DFT results

1. Hf2PbSrS4O2 [Imm2]: LDA (remark: doubtful: it includes the strain energy of another functional's geometry) ΔH_mix relative to SrPbHf2O6 (Imm2) and SrPbHf2S6 (Imm2) 10.23 meV per atom